First-principles data

| Crystal | Space group | Method | Formation energy per atom [eV per atom] |
|---|---|---|---|
| TiCu6Zn | C2/m | DFT-r2SCAN | -0.08 |
| Cd3GeSe2F6 | C2/m | DFT-r2SCAN | -1.96 |
| Cu2NbGe | P4/mmm | DFT-r2SCAN | -0.13 |
| UNpO5 | C2/c | DFT-r2SCAN | -3.40 |
| AuIrSe4 | P2/m | DFT-r2SCAN | -0.30 |
| La2Ag3AuAl4 | P-4m2 | DFT-r2SCAN | -0.48 |
| CsMnS3 | P-1 | r2SCAN+rVV10 | -0.94 |
| LiMo2(PO4)3 | P-1 | r2SCAN+U | -2.37 |